| Crystal | Symmetry | Case | Method | Remark | Result |
|---|---|---|---|---|---|
| molybdenum phosphide (112̄0) | P6̄m2 | slab thickness = 9.6 Å | GGA-PBEsol | - | mean density of states in a window of roughly ±0.2 eV centred on E_F 0.896 states/eV per atom |
| gold | - | (311)-oriented film, ca. 9 Å thick | LDA | - | mean density of states in a window of roughly ±0.2 eV centred on E_F 0.323 states/eV per atom |
| C54 titanium digermanide | - | - | GGA-PBE | - | mean density of states in a window of roughly ±0.2 eV centred on E_F 0.371 states/eV per atom |
| CsCl-type PdAl | - | - | GGA-PBE | - | mean density of states in a window of roughly ±0.2 eV centred on E_F 0.321 states/eV per atom; mean Fermi velocity ⟨v_F⟩ 10.44 10⁵ m/s |
| Ta2Si | I4/mcm | (101) surface, 5.9 Å film | GGA-PBE | - | mean density of states in a window of roughly ±0.2 eV centred on E_F 0.901 states/eV per atom |
| LiPt | P-6m2 | - | GGA-PBE | doubtful | mean density of states in a window of roughly ±0.2 eV centred on E_F 0.310 states/eV per atom |
| Co-Au-In compound CoAuIn₄ | R3̄m | (112̄0) slab, slab thickness = 4.5 Å | r²SCAN | - | mean density of states in a window of roughly ±0.2 eV centred on E_F 0.660 states/eV per atom |
| titanium vanadium oxide (TiVO₄) | P4̄2₁m | (100) slab, slab thickness = 9.2 Å | GGA-PBE | doubtful | mean density of states in a window of roughly ±0.2 eV centred on E_F 0.207 states/eV per atom; near-E_F spin polarization 99.31 % |
| TaGeC₂ (101̄0) | P6₃mc | slab thickness = 11.3 Å | GGA-PBE | - | mean density of states in a window of roughly ±0.2 eV centred on E_F 0.298 states/eV per atom |
| manganese zinc sulfide (MnZnS₂) | - | (110)-oriented film, thickness ≈ 7 Å, indexed as {100} in the underlying cubic cell | GGA-PBE | - | mean density of states in a window of roughly ±0.2 eV centred on E_F 0.249 states/eV per atom; near-E_F spin polarization 16.05 %; highest spin magnetic moment among all atomic sites 4.479 μB |
| cerium ruthenium silicide (CeRu₂Si₂) | I4/mmm | - | GGA-PBEsol | doubtful | mean density of states in a window of roughly ±0.2 eV centred on E_F 1.162 states/eV per atom; near-E_F spin polarization 21.57 % |
| GeGa₂Te₄ | R3m | - | LDA | doubtful | mean density of states in a window of roughly ±0.2 eV centred on E_F 0.301 states/eV per atom |